With DFT (LDA), we obtain for orthorhombic CuIn<sub>4</sub> (space group Ccce) (remark: doubtful: it includes the strain energy of another functional's geometry) a formation energy per atom of 0.00 eV/atom.

Calculations on a two-dimensional crystal of monoclinic ordered In<sub>0.75</sub>Ga<sub>0.25</sub>Te (space group Pm) (1 layer) with r²SCAN+D3(BJ) yield a cleavage energy of 0.24 J m-2.

Calculations on a two-dimensional crystal of rhombohedral ZrBr (space group R-3m) (1 layer) with rev-vdW-DF2 yield a cleavage energy of 0.31 J m-2.

Calculations on monoclinic ordered In<sub>4</sub>Se<sub>1.25</sub>S<sub>1.75</sub> (space group Pm) with DFT (LDA) yield a formation energy per atom of -0.46 eV/atom.

Calculations on rhombohedral HfSi<sub>2</sub>N<sub>4</sub> (space group R3m) with GFN1-xTB (tight binding) yield a mean atomic volume of 10.1 Å³ per atom.

Calculations on a (11-20) slab of rhombohedral CoFe (space group R-3m) (6.4 Å film) with DFT-PBE yield a work function of 4.23 eV.

Calculations on a (110) slab of zincblende CdSe (8.6 Å film) with DFT-PBEsol yield a surface formation energy of 0.34 J m-2.

With DFT-HSE06, we obtain for orthorhombic NaLi<sub>2</sub>S<sub>3</sub> (space group Amm2) a calculated E<sub>gap</sub> of 1.24 eV.

Calculations on a (10-10) slab of trigonal Na<sub>2</sub>LiGa<sub>3</sub>S<sub>3</sub>Se<sub>3</sub> (space group P31m) (11.1 Å film) with HSE06@PBE (remark: doubtful: the cells may differ in a second way, such as a distortion that only some of them made, so their differences needn't come from the stated change) yield a calculated E<sub>gap</sub> of 3.06 eV.

Calculations on a neutral missing Al atom (v<sub>Al</sub>) in rhombohedral ordered Ga<sub>0.5</sub>Al<sub>0.5</sub>P (space group R3m) (28-atom cell) with DFT-PBEsol yield an average outward relaxation of the first-neighbor shell around the defect of -0.022 Å and a largest displacement magnitude among host-lattice atoms of 0.554 Å.

With DFT-r2SCAN, we obtain for a (110) slab of tetragonal ordered MgS<sub>0.5</sub>Se<sub>0.5</sub> (space group P4/mmm) (10.6 Å film) an E<sub>vac</sub> − E<sub>VBM</sub> of 5.75 eV.

With PBE+D3(BJ), we obtain for a neutral missing N atom (v<sub>N</sub>) (next to 1 Ge and 3 Si) in rhombohedral ordered Ge<sub>0.5</sub>Si<sub>2.5</sub>N<sub>4</sub> (space group R-3m) (28-atom cell) a calculated maximum gap around the Fermi energy of 0.845 eV and a calculated electronic gap between occupied and empty levels of 0.000 eV.

Calculations on hexagonal PbHgSeTe (space group P6<sub>3</sub>mc) with PET-OMAD-S+D3(BJ) (machine-learned potential) yield a mean atomic volume of 32.2 Å³ per atom.

With DFT-PBE, we obtain for a (010) slab of monoclinic SnGe<sub>2</sub>Te<sub>3</sub> (space group Cm) (8.5 Å film) an E<sub>vac</sub> − E<sub>VBM</sub> of 4.47 eV.

With DFT-PBE, we obtain for the (100) surface of ZrSiO4 (space group I-4m2) (7.5 Å film) an electron affinity of 2.72 eV.

With DFT-PBEsol, we obtain for a (010) slab of orthorhombic ordered In<sub>0.6</sub>Ga<sub>0.4</sub>P<sub>0.8</sub>As<sub>0.2</sub> (space group Imm2) (8.1 Å film) an E<sub>vac</sub> − E<sub>VBM</sub> of 5.03 eV.